Q: What does PBE0-D3(BJ)//ωB97X-D3(BJ) give for the EI fragmentation ZnBr + e⁻ → Br⁺ + Zn + 2e⁻ in the gas phase (remark: not checked against measurements)?
A: The reaction threshold energy from thermochemistry at 0 K is 13.50 eV.

Task: estimate the PBE0-D3(BJ)//ωB97X-D3(BJ) result for the gas-phase dissociative electron attachment e⁻ + CoCl(tmeda) → Co(tmeda) + Cl⁻ (tmeda: tetramethylethylenediamine) (remark: not checked against measurements; a ground state's spin is unsure).
Answer: reaction threshold energy from thermochemistry at 0 K 1.53 eV

Task: estimate the r2SCAN-D4//ωB97X-D3(BJ) result for the gas-phase dissociative ionization e⁻ + InF3(NCMe) → InF2(NCMe)⁺ + F + 2 e⁻ (NCMe: acetonitrile) (remark: not checked against measurements).
Answer: reaction threshold energy from thermochemistry at 0 K 11.89 eV

Q: What does B2GP-PLYP-D3(BJ)//ωB97X-D3(BJ) give for the gas-phase dissociative electron attachment e⁻ + PhOMe → OPh⁻ + CH3 (parent molecule: anisole) (remark: not checked against measurements)?
A: The reaction threshold energy from thermochemistry at 0 K is 0.42 eV.

Task: estimate the PBE0-D3(BJ)//ωB97X-D3(BJ) result for the gas-phase dissociative electron attachment e⁻ + BCl3(thf) → BCl2(thf)⁻ (rearranged) + Cl (thf: tetrahydrofuran) (remark: not checked against measurements).
Answer: reaction threshold energy from thermochemistry at 0 K 3.50 eV

Task: estimate the ωB97M-V//ωB97X-D3(BJ) result for the gas-phase dissociative ionization e⁻ + MoO2FCl → MoOFCl⁺ + O + 2 e⁻ (remark: not checked against measurements).
Answer: reaction threshold energy from thermochemistry at 0 K 15.37 eV

Q: What does r2SCAN-D4//ωB97X-D3(BJ) give for the electron-induced heterolytic cleavage AlH2 → AlH⁺ + H⁻ in the gas phase (remark: not checked against measurements)?
A: The reaction threshold energy from thermochemistry at 0 K is 9.64 eV.

Task: estimate the B2GP-PLYP-D3(BJ)//ωB97X-D3(BJ) result for the gas-phase reaction e + BH2 → BH + H⁺ + 2e (remark: not checked against measurements).
Answer: reaction threshold energy from thermochemistry at 0 K 17.18 eV